First-principles data

With DFT (r2SCAN), we obtain for monoclinic Na3Fr2I2Br3 [C2/m] (remark: without LO-TO splitting) an ω_max(Γ) of 173 1/cm.
Calculations on ZrTi2Al2 [P4/mbm] with hybrid DFT (HSE06) yield a lowest ω_opt(Γ) (< 0 if imaginary) of 106.2 1/cm.
Calculations on hexagonal Ru2Cu intermetallic [P-6m2] with PBEsol+SOC yield a N(E) within ~0.2 eV of EF of 0.840 states/eV per atom, a largest local magnetic moment (spin contribution) of 0.392 μB and a largest single-atom μ_orb (magnitude) of 0.012 μB.
With PET-MAD-S 1.6 (machine-learned potential), we obtain for trigonal ordered Si0.5Ge0.5 [P3m1] (+4.5% biaxial strain in the (0001) plane) a strain energy of 44.98 meV per atom and an avg. in-plane stress (+ = tension) of 6.994 GPa.